transition-state theory on RPBE//r2SCAN+rVV10 predicts that the reaction SiCl2(g) + H* → SiHCl2* (insertion in a surface bond) at a surface Ge atom on H/Ge(001)-(2×1) (2.56 nm² cell) (remark: not checked against measurements) has a log₁₀ of the rate of crossing the barrier from the gas, per free site, in s⁻¹, at p = 1 Torr and T = 300 °C of -4.8, a log₁₀ of the rate of crossing the barrier from the gas, per free site, in s⁻¹, at p = 1 Torr and T = 400 °C of -3.9 and a log₁₀ of the rate of crossing the barrier from the gas, per free site, in s⁻¹, at p = 1 Torr and T = 500 °C of -3.1.
scalar-relativistic LDA predicts that an isolated pair of neutral Pd and Tl atoms (lowest electronic state found, head-on collision, by centre-of-mass energy) (remark: not checked against measurements) has a classical turning point at 1000 eV of 0.753 Å and a classical turning point at 3000 eV of 0.554 Å.
ωB97M-V//ωB97X-D3(BJ) predicts that the dissociation of gaseous As(OH)₂⁻ into As(OH)⁻ and OH (remark: not checked against measurements) has a dissociation energy at 0 K of 3.52 eV.
r2SCAN meta-GGA gives interstitial Au (Auᵢ) in α-Al₂O₃ in R3̄c, #167 (net spin 0 μB at charge +5 and 1 μB at charge +4) (remark: the same atoms are lower as another defect; one charge is never the lowest (negative U); an unsure charge correction; one charge would lose its carrier to a band; such values missed their lab check) a 1D effective phonon energy ħΩ, charge +5, +5/+4 CCD of 60 meV, a reorganisation energy λ for q = +4, starting at the q = +5 equilibrium geometry of 1.37 eV, a mean number of phonons emitted (Huang–Rhys factor) on relaxing in charge state +4 from the charge +5 geometry of 21 and a 1D effective phonon energy ħΩ, charge +4, +5/+4 CCD of 58 meV.
harmonic transition-state theory on rev-vdW-DF2 gives the reaction Al(Me-amd)(C2H5)* → Al(Me-amd)* + C2H5* on Al/Ir-terminated IrAl(110) (Me-amd: N,N'-dimethylacetamidinate) (remark: this method missed its lab check on barriers; an earlier saddle may be higher) a lg(k_fwd/s⁻¹) at 200 °C of 10.4, a lg(k_fwd/s⁻¹) at 300 °C of 11.2, a lg(k_fwd/s⁻¹) at 400 °C of 11.7 and a 300 °C reverse rate constant per site at unit coverages, log10(k/s⁻¹) of 6.1.
rev-vdW-DF2 gives the reaction (EtCp)* → cyclo[C(CHCH3)CHCHCHCH]* + H* on Ru/Si-terminated CsCl-type RuSi(110) (remark: this method missed its lab check) a transition-state energy relative to the adsorbed reactant of 0.56 eV.
r2SCAN meta-GGA gives polar orthorhombic (Pca21) ZrO₂ with Sc on 6.25% of the cation sites and compensating vacancies on 1.56% of the O sites (clamped to the polar phase's (111) plane at -3% biaxial strain, in its own lowest orientation, one quasi-random Zr30Sc2O63 cell) (remark: not checked against measurements) a ΔE vs. polar Pca21 film of -1.7 meV per formula unit.
r2SCAN on HSE06 geometries predicts that a Pt–As defect pair (Pt(Si)–As(Si)) in Si-I (charge 0, spin 1/2, about Cs symmetry, nucleus: As with 3 Si at 2.37 to 2.38 Å and 1 Pt at 2.43 Å, part of the defect, 2.43 Å from the atom with the most spin) (remark: the isotropic part lacks core polarization; in a test radical the isotropic part was over 25% off the all-electron value) has a ⁷⁵As isotropic hfcc of -36.4 MHz and an axial hyperfine interaction parameter b for ⁷⁵As (where A∥ = a + 2b) of -2.09 MHz.
HSE06 (relaxed in HSE06) predicts that an interstitial O₂ molecule in amorphous In-Ga-Zn oxide (In:Ga:Zn = 2:1:2) (remark: a learned potential made the glass; not checked against measurements, and a related check on crystals missed) has a standard deviation over sites beside voids of the effective correlation energy U of 0.16 eV.
r2SCAN+rVV10 gives the polar Pca2₁ phase of HfO₂ with 6.25 cat.% Al and 6.25 cat.% Ta ((001) film at 0% biaxial strain, one quasi-random Hf28Al2Ta2O64 cell, single domain, axis 1 the long one and 3 along the polarization as counted from fluorite) a frozen-ion piezoelectric constant e33 of 0.58 C/m², an internal-strain contribution to the piezoelectric constant e33 of -2.11 C/m² and a C33 at fixed internal atomic coordinates of 464 GPa.
RPBE//rev-vdW-DF2 gives the AlH(CH₃)Cl adsorbate on the Al/Co-terminated CoAl(110) facet (remark: the same calculation in rev-vdW-DF2 missed its lab check; some starts fell apart, so it may be short-lived) an adsorption energy, with more negative values meaning stronger binding of -1.96 eV and a formation energy ΔEf with respect to solid aluminum and gaseous CH₄, HCl and H₂ of -1.95 eV.
r2SCAN meta-GGA gives Ru substituting for Ag at an intrinsic stacking fault (ISF) on (111) in Ag in Fm3̄m, #225 a local magnetic moment on Ru in the site adjacent to the fault plane of 1.50 μ_B and a magnetic moment of the ruthenium atom at a site remote from the fault plane of 1.62 μ_B.
HSE06 on r2SCAN geometries gives a Zn atom (bonded to 4 O; 3.85 Å from the defect) at an O vacancy (charge 0; the missing O was bonded to 2 In and 2 Ga; nearest metals In at 2.1 Å, In at 2.1 Å, Ga at 2.1 Å, Ga at 2.4 Å and In at 3.5 Å) in amorphous indium gallium zinc oxide with an atomic ratio of In:Ga:Zn = 3:2:1 (remark: such values missed their lab check; a learned potential made the glass) a ⁶⁷Zn quadrupolar coupling constant C_Q of 21.0 MHz.
PBEsol ΔSCF on r2SCAN geometries predicts that a H–vacancy defect pair (Hᵢ–Vac(La)) in A-La₂O₃ (charge -2, atom: O with 3 La at 2.29 to 2.33 Å, 2.5 Å from the defect) (remark: such values missed their lab check) has an oxygen 1s core-electron binding energy minus its value at the same site in the defect-free lattice of -0.61 eV and an O 1s XPS chemical shift vs. the mean of all oxygen sites in the defect-free crystal of -0.48 eV.
r2SCAN+SOC predicts that SrAuCd in Pnma, #62 (r2SCAN structure, axes b < a < c) has a G/A (ballistic) across (001) of 0.309 ×10¹⁵ S/m², a G/A (ballistic) across (100) of 0.316 ×10¹⁵ S/m², a G/A (ballistic) across (010) of 0.415 ×10¹⁵ S/m², a G/A (ballistic) across (110) of 0.422 ×10¹⁵ S/m², a G/A (ballistic) across (101) of 0.322 ×10¹⁵ S/m² and a G/A (ballistic) across (011) of 0.408 ×10¹⁵ S/m².
r2SCAN meta-GGA gives Os substituting for Nb at the (112) coherent twin boundary in Nb in Im3̄m, #229 (after sliding sideways from the ideal structure) (remark: not checked against measurements) a segregation energy at the site closest to the fault plane (negative = bound) of 0.253 eV and a minimum segregation energy among sites near the fault, negative if attractive of 0.093 eV.
scalar-relativistic r2SCAN predicts that a two-atom system of uncharged Rb and Lu in free space (lowest electronic state found, the interaction energy over the bare nuclei's repulsion) (remark: not checked against measurements) has a screening function φ(1.4 Å) of 0.00165, a screening function φ(1.5 Å) of 0.00124, a screening function φ(1.6 Å) of 0.000936, a screening function φ(1.8 Å) of 0.000541, a screening function φ(2 Å) of 0.000317 and a screening function φ(2.2 Å) of 0.000184.
BEEF-vdW on rescaled rev-vdW-DF2 geometries predicts that O absorbed interstitially just beneath the Al₃Sc(111) surface with Al/Sc termination (the most weakly bound atom of an adsorbed layer of 10.3 O atoms/nm² (9 per cell), with the others left on the surface, most stable site up to 2.15 Å deep) (remark: the same calculation in rev-vdW-DF2 missed its lab check on pure metals; the layer reconstructs the surface, and other reconstructions may be lower) has a relative energy (on-surface oxygen taken as zero) of -0.18 eV.
rev-vdW-DF2 on r2SCAN+rVV10 geometries gives one N2 molecule in amorphous Al2SiO5 (at one cell's bottleneck, in a ring of 3 Al, 3 Si and 6 O atoms, centred 1.59 Å from the nearest atom of the undisturbed glass, closest contact N to O 2.37 Å) (remark: not checked against measurements; a learned potential made the glass; bonds of the glass change) a gas permeation barrier, taken as the maximum insertion energy along the easiest path through the glass with respect to the free gas of 2.70 eV and a diffusion activation energy ED (maximum along the most favourable pathway through the glass, measured from the most stable site) of 3.00 eV.
DFT-LDA gives the 8-formula-unit anatase TiO₂ cell containing 1 substitutional Sc_Ti and 1 interstitial Li_i (lowest arrangement found, stress-free, space group Cmm2, the ideal anatase cell's axes a ≤ b, single domain at 0 K and fixed strain) (remark: the same calculation in r2SCAN+rVV10 missed its lab check; functionals disagree over twofold along one direction; functionals give different space groups; the cell is polar, so this may be a frozen ferroelectric's response) an orientationally averaged static dielectric constant of 99.8, an a-axis static dielectric constant of 164, a b-axis static dielectric constant of 112 and a static k value in the c direction of 23.5.
r2SCAN meta-GGA predicts that substitutional B on the In site at the (101̄0) IDB* in InN in P6₃mc, #186 (charge 0) has a Q_Bader(B), site nearest the fault plane of 2.22 e, a d_min(B–X) at the site nearest the fault plane, X = any neighboring atom of 1.534 Å, a Bader charge of B far from the fault of 2.23 e, a nearest-neighbor distance of B far from the fault of 1.538 Å and a relaxation volume Ω_rel in the bulk-like region distant from the fault of -19.1 Å^3.
r2SCAN+rVV10 gives wurtzite Al0.67Sc0.33N with Ga on 8.33% of the cation sites ((0001) film at +3% biaxial strain, one quasi-random Al28Sc16Ga4N48 cell) an average Born effective charge of N perpendicular to the c axis of -2.77 e and an average Born effective charge of N, ∥ c of -3.04 e.
HSE06 on r2SCAN+rVV10 geometries predicts that Zr-doped t-HfO₂ (P42/nmc) at 50% of cation sites, with dopants filling successive neighbouring cation planes perpendicular to the polar-phase c axis (stress-free, Hf16Zr16O64 cell) (remark: not checked against measurements) has a ΔE_HOMO relative to the polar Pca2_1 phase, aligned at the anions of -0.20 eV and a conduction-band-minimum shift from the polar Pca21 phase's value, anion-aligned of 0.11 eV.
r2SCAN+rVV10 predicts that an isolated slab with 5 metal-atom layers built from bulk ferroelectric Pca21 ZrO₂ in the (111) orientation (polar axis c, with 1 HF taken up on each face per 46 Å² cell) (remark: not checked against measurements; it may have no barrier to the lower form; only metastable) has an average M–O_4c bond length on the positive polar face of 2.22 Å, an average Bader charge of O_4c on the P+ surface of -1.36 e, an average cation–OH bond length for 2-fold coordinated OH on the positive polar surface of 2.16 Å and an average net Bader charge of 2-fold cation-coordinated OH at the positive polar surface of -0.67 e.
HSE06 on r2SCAN geometries gives an O atom (bonded to 3 In and 1 Zn; 3.85 Å from the defect) at an O vacancy holding one H (charge +1; as H on metal; the missing O was bonded to 3 In and 1 Zn; nearest metals Zn at 2.1 Å, In at 2.1 Å, In at 2.6 Å, In at 3.1 Å and In at 3.2 Å) in amorphous In-Zn oxide (In:Zn = 1:2) (remark: such values missed their lab check; a learned potential made the glass) a ¹⁷O quadrupole coupling constant (C_Q) of 5.06 MHz.
HSE06 on r2SCAN geometries predicts that an In atom (bonded to 6 O at 2.08 to 2.37 Å) in amorphous In-Ga-Zn oxide (In:Ga:Zn = 4:1:1) (defect-free, quenched sample 2) (remark: such values missed their lab check, which had only other elements; a learned potential made the glass; the sign means little, as η is near 1) has an indium-115 quadrupolar coupling C_Q of 253 MHz.
optB88-vdW//r2SCAN+rVV10 gives the reaction GaMe3 → GaMe2* + Me* (GaMe3 = trimethylgallium) at a full inhibitor layer of (dimethylamino)trimethylsilane (bound by SiMe3(NMe2) → SiC5H14N* + ½ H2; 2.0 per nm²) on bare Mo(110) surface (1.54 nm² cell) (remark: not checked against measurements; the inhibitors move aside, over an unknown barrier; the top may be a constrained point on the way into the layer) an ETS − E(separated reactants) of -0.43 eV.
PBEsol + Boltzmann transport with a constant mean free path predicts that AlB2-type ScB2 in P6/mmm (r2SCAN structure) (remark: the same calculation in r2SCAN missed its lab check; a component's sign depends on the scattering that is assumed) has an ordinary Hall effect (OHE) coefficient in a weak a-axis magnetic field at 295 K (negative for electrons) of 0.093 ×10⁻¹⁰ m³/C, a normal Hall coefficient at 295 K in a weak magnetic field parallel to c (negative for n-type conduction) of 0.096 ×10⁻¹⁰ m³/C and an ordinary Hall effect (OHE) coefficient averaged over orientations at 295 K (weak field, negative for electrons) of 0.094 ×10⁻¹⁰ m³/C.
r2SCAN meta-GGA gives 4H-SiC (space group P6₃mc) with 1.56% of the C atoms replaced by Sb (7.6×10²⁰ cm⁻³) (periodic array of neutral dopants, site beside 4 Si (hexagonal), at the undoped r2SCAN lattice, site symmetry 3m, no spin-orbit coupling) (remark: not checked against measurements; another form is close in energy, and other methods may prefer it) a ΔE_CBM (doped minus undoped, host cores aligned) of -0.093 eV, a spectral weight PKm(k) of the conduction band edge state of 90 % and a percentage contribution of antimony to the conduction band minimum (CBM) of 2.8 %.
r2SCAN with semicore states predicts that an O atom (bonded to 1 In, 1 Ga and 1 Zn at 1.83 to 2.16 Å) in amorphous InGaZnO4 (defect-free, quenched sample 2) (remark: such values missed their lab check; a learned potential made the glass) has a ¹⁷O quadrupole coupling constant (C_Q) of 4.82 MHz.
HSE06 hybrid DFT predicts that a vacancy of C next to a vacancy of C in C in Fd-3m (in its lowest form at each charge) (remark: the spin is unsure) has a transition level ε(0/1-) measured from the VBM of 2.34 eV, a shift per unit pressure of the (0/-1) defect level measured from the valence band edge, ET − EV of -1 meV/GPa and a ∂(E_CBM − ε(0/-1))/∂P of 6 meV/GPa.
ωB97M-V//ωB97X-D3(BJ) predicts that the gas-phase dissociative electron attachment e⁻ + Si(NCO) → Si⁻ + NCO (remark: not checked against measurements) has a thermodynamic threshold energy at 0 K of 3.43 eV.